Calculated properties

We ran r2SCAN+rVV10, for its lowest face on In16Ni18RbCsSb4 [R3m, rhombohedral] and found that its surface energy is 0.12 J/m².
When Mg$_{6}$K$_{5}$CsF$_{18}$ [Cmcm] is calculated with r2SCAN+rVV10, for its lowest face, the surface energy is 0.18 J/m² and the ionisation energy of the face is 5.49 eV.
We ran r2SCAN, for its lowest face on Hf$_{4}$In$_{2}$N$_{3}$ [P$\bar{3}$m1] and found that its surface energy is 0.67 J/m² and its work function is 4.03 eV.
We ran r2SCAN, for its lowest face on Ir$_{3}$Os$_{7}$La$_{10}$Si$_{10}$ [P$\bar{4}$m2] and found that its surface energy is 0.43 J/m² and its work function is 2.24 eV.
When Sc$_{10}$C$_{3}$O$_{8}$ [R$\bar{3}$m] is calculated with r2SCAN, for its lowest face, the surface energy is 0.29 J/m² and the work function is 4.36 eV.
When NaTa12Nb4W5Te2 [P4/mmm] is calculated with r2SCAN, for its lowest face, the surface energy is 0.29 J/m² and the work function is 1.94 eV.
We ran r2SCAN+rVV10, for its lowest face on Bi$_{8}$W$_{52}$Zr$_{8}$K$_{4}$Cs [P4/mmm] and found that its surface energy is 0.11 J/m² and its work function is 2.13 eV.
When Au$_{2}$Hf$_{5}$B$_{8}$ [P$\bar{3}$m1] is calculated with PBEsol, for its lowest face, the surface energy is 1.04 J/m² and the work function is 4.08 eV.
We ran r2SCAN+rVV10, for its lowest face on In4W6N9 [P-6m2] and found that its surface energy is 0.61 J/m² and its work function is 3.25 eV.
We ran r2SCAN, for its lowest face on KCa$_{6}$O$_{8}$ [P2$_{1}$/c] and found that its surface energy is 0.13 J/m² and its ionisation energy of the face is 4.76 eV.
When CuCsTeS$_{7}$ [P2$_{1}$] is calculated with r2SCAN+rVV10, for its lowest face, the surface energy is 0.14 J/m² and the ionisation energy of the face is 4.39 eV.
We ran r2SCAN+D4, for its lowest face on MoTaTe$_{4}$ [Pmn2$_{1}$] and found that its surface energy is 0.19 J/m² and its work function is 5.04 eV.